First-principles data

PBEsol+D3(BJ) run on Cd2Hg2SSe3 (Amm2) (remark: doubtful: it includes the strain energy of another functional's geometry) finished: ΔH_mix relative to Cd4SSe3 (Amm2) and Hg4SSe3 (Amm2) = 4.162 meV per atom